Computed values

Task: estimate the r²SCAN+U result for Mg2CoO4 (magnesium cobalt oxide) in Imma.
Answer: net magnetic moment μ 0.00 Bohr magnetons per atom

Q: What does r²SCAN give for Sr4CuO5 in C2/m?
A: The largest atomic magnetic moment is 0.52 μB, the spontaneous magnetization is 0.00 T and the energy advantage of parallel spin alignment over the best alternative arrangement is -166 meV per magnetic atom.

Task: estimate the r²SCAN+U result for CoSc2ZrO6 (cobalt scandium zirconium oxide) in R3.
Answer: calculated density 4.78 g/cm3 and formation energy with respect to competing phases 55 meV/atom

Q: What does r²SCAN give for W4CrFePtCu in P21/m?
A: The heat of formation is 0.00 eV per atom.

Task: estimate the r²SCAN+rVV10 result for the (201) surface plane of Cs-Sr-Bi compound CsSrBi in Pnma.
Answer: surface energy per unit area 0.43 J m-2

Q: What does r²SCAN+U give for V3O4 in I41/amd?
A: The bulk modulus is 197 GPa.

Q: What does r²SCAN+rVV10 give for Ni2GaAlS5 in P4/nmm?
A: The heat of formation is -0.66 eV per atom.

Q: What does r²SCAN+rVV10 give for Mg3Rh2Sb4 (magnesium rhodium antimonide) in P-3m1?
A: The atomic volume is 21.9 Å^3/atom.

Task: estimate the r²SCAN result for Ba2HfNbTe6 in P21.
Answer: calculated density 6.16 g/cm3, formation energy with respect to competing phases 53 meV/atom and energy of cohesion 4.31 eV per atom

Q: What does HSE06 give for Fe3ScO6 (iron scandium oxide) in C2/c?
A: The heat of formation is -2.20 eV per atom.

Q: What does r²SCAN give for Mn4Ni3Cu8Au in Amm2?
A: The current spin polarization P (maximized over direction) is 37 %, the maximum altermagnetic splitting ΔE_max is 0.57 eV and the mean altermagnetic band splitting is 0.097 eV.

Q: What does r²SCAN give for the Ba-Ti-Ga compound BaTi3Ga5 in P6_3/mmc (remark: the magnetic order is undecided)?
A: The largest atomic magnetic moment is 0.93 μB, the spontaneous magnetization is 0.00 T, the absolute DOS spin polarization at EF is 0.00 % and the energy advantage of parallel spin alignment over the best alternative arrangement is -5 meV per magnetic atom.